Calculated properties

| compound | symmetry | case | theory | computed smallest direct gap [eV] |
|---|---|---|---|---|
| ordered Al0.25In0.5Ga0.25As | P-42m, #111 | +1.6% uniaxial strain along [001] | HSE06@PBE | 0.897 |